Simulation summary

| formula | space group | functional | remark | ΔE_mix vs. Fmmm Ti4Mo5 and Fmmm Ta4Mo5 [meV atom⁻¹] |
|---|---|---|---|---|
| Ta3TiMo5 | Cm | SCAN+rVV10 | doubtful: it includes the strain energy of another functional's geometry | -1.533 |